At the r2SCAN+SOC level, YTi₂Rh₃(101) in P4/mmm, no. 123 (8.8 Å thick layer) shows a calculated band gap of 0.0 eV.
According to HSE06, Mn_V in a sheet of VTe₄ (1 out of 4) (remark: doubtful: this k-mesh is coarse for a metal) has a work function of 5.3 eV.
At the PBEsol level, O_N in uranium dinitride in Fm3̄m, no. 225 (1 out of 32) (remark: doubtful) shows a net spin moment of the cell of 0.178 μB and a largest spin moment on one atom of 0.010 μB.
According to MACE-MPA-0 (machine-learned potential), Sc₅SbSe₅ in C2/m, no. 12 has a formation energy of -1.5 eV per atom.
At the rVV10 level, Sc₂NbZn(110) in P4/mmm, no. 123 (4.3 Å thick layer) (remark: doubtful: it includes the strain energy of another functional's geometry) shows a surface energy of 1.4 J/m².
At the MS0 level, Cs_Ba in BaSr₃Pd in Pm3̄m, no. 221 (1 out of 8) shows a density of states within about 0.4 eV of the Fermi level of 0.823 states/eV per atom.
At the r2SCAN level, Mg₂RuIrZn₂ in Pm, no. 6 shows a volume of 15 Å³ per atom.
According to MACE-MPA-0 (machine-learned potential), TaMnGe(101̄0) in P6̄2m, no. 189 (22.2 Å thick layer) has a surface energy of 2.0 J/m².
According to PET-MAD-S 1.6 (machine-learned potential), MgHg₂Se₂S in P1, no. 1 has a transverse speed of sound in a polycrystal of 1.537 km/s and an elastic Debye temperature of 171.2 K.
At the MACE-MPA-0 (machine-learned potential) level, Ag₃Cu₂ in P4/nmm, no. 129 shows a formation energy of 0.0 eV per atom.
At the vdW-DF-C09 level, Ag₃Al₇(110) in C2/m, no. 12 (11.5 Å thick layer) shows a work function of 4.0 eV.
At the PBEsol level, Nb_Mo (15-fold site) in Mo₃NiB₃ in Cmcm, no. 63 (1 out of 18) shows a substitution energy of -0.6 eV.
According to r2SCAN, HfWSi₂C₄ in P3m1, no. 156 has a lattice constant a of 3.215 Å, a lattice constant c of 10.99 Å, a density of 7.877 g/cm³, a mean distance to the nearest neighbour of 1.947 Å and a mean distance from W to its 4 nearest neighbours of 2.025 Å.
According to LDA, the (010) surface of Ca6AgGa5 in Cmmm (15.3 Å film) (remark: doubtful: the cells may differ in a second way, such as a distortion that only some of them made, so their differences needn't come from the stated change) has a density of states within about 0.2 eV of the Fermi level of 0.506 states/eV per atom.
According to HSE06, Cu_Ni in IrNi₂ in I4/mmm, no. 139 (1 out of 18) has a substitution energy of 0.1 eV.
According to LDA, Au_Ru (site 5 of 5) in RuIr in Cm, no. 8 (1 out of 15) has a density of states within about 0.4 eV of the Fermi level of 0.976 states/eV per atom.